Within PET-OMat-S (machine-learned potential), MgCo5 (P-62m, hexagonal) is found to have a formation energy of 0.12 eV per atom.
NbTaW2Mo4 (P4/mmm, tetragonal) was studied in DFT (r2SCAN), where its resistivity ρ at 300 K equals 5.4 micro-ohm cm.
Within hybrid DFT (HSE06), RbCsAg3AuSb2 (Cm, monoclinic) (remark: doubtful) is found to have a hole effective mass mh* harmonically averaged over directions of 0.437 m0.
Sr2IrCuN2 (Pmmm) (on the lattice of Ca2IrCuN2) was studied in WC, where its D(E) averaged from about 0.2 eV below to about 0.2 eV above EF equals 0.311 states/eV per atom.
Within optB88-vdW, LaPdGe2Si (I4mm, tetragonal) is found to have a computed electronic band gap of 0.00 eV.
Within DFT (PBEsol), AuNiIn (F-43m, cubic) is found to have a D(E) averaged from about 0.2 eV below to about 0.2 eV above EF of 0.662 states/eV per atom, a ⟨vF⟩ of 6.363 10⁵ m/s, a c11 of 103.0 GPa, a c12 of 117.8 GPa and a c44 of -12.83 GPa.
Lu4C2SSe (P-6m2) was studied in rVV10, where its V/N equals 18.5 Å³/atom.
Within vdW-DF-cx, TiAuIn2 (P4/mmm, tetragonal) (remark: without LO-TO splitting) is found to have a top zone-centre optical mode of 226 cm^-1.
Within DFT (PBEsol), InGa2AlO6 (R-3, rhombohedral) (biaxially strained by +0.75% in the (0001) plane) is found to have an εs of 14.1.
Sr2MgAlIn2 (Cm, monoclinic) (uniaxially strained by +0.75% along [010]) was studied in HSEsol+SOC, where its V/N equals 28.1 Å³/atom.
LaFeMnSi2 (I-4m2, tetragonal) was studied in PBEsol+SOC, where its net magnetization equals 0.48 μ_B/atom.
Within MACE-MPA-0 (machine-learned potential), InGa3Ge4O14 (R-3m) is found to have a formation energy of -1.70 eV per atom.
TiIrCoGe (I-4m2, tetragonal) (uniaxially strained by -1% along [001]) was studied in SG4, where its V/N equals 13.1 Å³/atom.
Al4CN2O (I-42m, tetragonal) (under 12 GPa) was studied in PET-OMAD-S (machine-learned potential), where its lattice thermal conductivity at 300 K, averaged over x, y and z equals 129.4 W m-1 K-1, its 300 K lattice thermal conductivity (LTC) transverse to the c axis equals 132.0 W m-1 K-1, its lattice contribution to the c-axis thermal conductivity at 300 K equals 124.4 W m-1 K-1 and its directionally averaged lattice thermal conductivity at 300 K without isotope scattering equals 129.7 W m-1 K-1.
Cs2SrMgBi2 (P-4m2) was studied in DFT (r2SCAN), where its V/N equals 44.5 Å³/atom.
Within DFT (PBEsol), CdHg2ZnTe3S (Cm, monoclinic) is found to have a V/N of 30.2 Å³/atom.